DFT results

Compound  Symmetry  Method  Result
Pt3In2Ge  Cmcm  r2SCAN  density of states at the Fermi level with spin-orbit coupling 0.33 per eV per atom
RbCuAuSe2  Cmme  r2SCAN+rVV10  density of states at the Fermi level with spin-orbit coupling 0.62 per eV per atom
Ag8Au3  C2/m, #12  r2SCAN  density of states at the Fermi level with spin-orbit coupling 0.27 per eV per atom
Ca2Ir2Zn3Sn  Cm, #8  r2SCAN  density of states at the Fermi level with spin-orbit coupling 0.49 per eV per atom
Ta2FeIr9  P4/mmm, #123  r2SCAN  density of states at the Fermi level with spin-orbit coupling 0.58 per eV per atom; E_coh with spin-orbit coupling 6.95 eV per atom
Ni13Au3  Amm2  r2SCAN  density of states at the Fermi level with spin-orbit coupling 1.16 per eV per atom
Ba2AgSb2  C2/m, #12  r2SCAN+rVV10  density of states at the Fermi level with spin-orbit coupling 0.015 per eV per atom
Pd4InSn  C2/m, #12  r2SCAN  density of states at the Fermi level with spin-orbit coupling 0.38 per eV per atom
MgHf  Pmmn, #59  r2SCAN  density of states at the Fermi level with spin-orbit coupling 0.50 per eV per atom; E_coh with spin-orbit coupling 3.83 eV per atom
Pt2Te3Se  C2/m, #12  r2SCAN+rVV10  density of states at the Fermi level with spin-orbit coupling 0.37 per eV per atom
Pd5BiSb  P4/mmm, #123  r2SCAN  density of states at the Fermi level with spin-orbit coupling 0.68 per eV per atom
Pt2InGa  Pmmn, #59  r2SCAN  density of states at the Fermi level with spin-orbit coupling 0.28 per eV per atom
Y2MgIr5B2  P4/mbm, #127  r2SCAN  density of states at the Fermi level with spin-orbit coupling 0.32 per eV per atom; E_coh with spin-orbit coupling 6.16 eV per atom
Pd12Sn3Bi  P4/mmm, #123  r2SCAN  density of states at the Fermi level with spin-orbit coupling 0.25 per eV per atom
Y2Au6Al3  R-3c  r2SCAN  density of states at the Fermi level with spin-orbit coupling 0.39 per eV per atom
BaAu6Si2  P4/mmm, #123  r2SCAN  density of states at the Fermi level with spin-orbit coupling 0.25 per eV per atom
Ba2Pt3InGa4  P-4m2, #115  r2SCAN  density of states at the Fermi level with spin-orbit coupling 0.54 per eV per atom
Ce2Th2Te7  Cm, #8  r2SCAN+rVV10  density of states at the Fermi level with spin-orbit coupling 0.04 per eV per atom
CeIr2Zn20  Fd-3m, #227  r2SCAN  density of states at the Fermi level with spin-orbit coupling 0.41 per eV per atom
TiWP2  Imm2, #44  r2SCAN  density of states at the Fermi level with spin-orbit coupling 0.09 per eV per atom; E_coh with spin-orbit coupling 5.62 eV per atom
ScPdAuSn  F-43m, #216  r2SCAN  density of states at the Fermi level with spin-orbit coupling 0.39 per eV per atom
Ti4BBi  P2_1/m, #11  r2SCAN  density of states at the Fermi level with spin-orbit coupling 0.70 per eV per atom
K3NpSn2Te6  C2/m, #12  r2SCAN+rVV10  density of states at the Fermi level with spin-orbit coupling 0.37 per eV per atom
FeNi3Pt2  Fmmm, #69  r2SCAN  density of states at the Fermi level with spin-orbit coupling 1.00 per eV per atom; E_coh with spin-orbit coupling 4.85 eV per atom
V2AuSn  I4/mmm, #139  r2SCAN  density of states at the Fermi level with spin-orbit coupling 0.43 per eV per atom
Hf2Co2Ag  P4/mbm, #127  r2SCAN  density of states at the Fermi level with spin-orbit coupling 0.67 per eV per atom
Ba2Pt4InSb3  P-4m2, #115  r2SCAN  density of states at the Fermi level with spin-orbit coupling 0.52 per eV per atom
ZrTeSe2  P21/m  r2SCAN+rVV10  density of states at the Fermi level with spin-orbit coupling 0.04 per eV per atom
Mg2Pd2Au7  Immm, #71  r2SCAN  density of states at the Fermi level with spin-orbit coupling 0.25 per eV per atom
La2AuGaAl6  P4mm, #99  r2SCAN  density of states at the Fermi level with spin-orbit coupling 0.25 per eV per atom
Rb2PaTe3O12  R-3m  r2SCAN  density of states at the Fermi level with spin-orbit coupling 0.08 per eV per atom
Ni8IrPt2  P-1, #2  r2SCAN  density of states at the Fermi level with spin-orbit coupling 1.04 per eV per atom; E_coh with spin-orbit coupling 4.88 eV per atom